At the DFT-r2SCAN level, YbP5O14 (C2/c) shows a minimum P–O interatomic distance of 1.46 Å and a minimum Yb–O interatomic distance of 2.24 Å.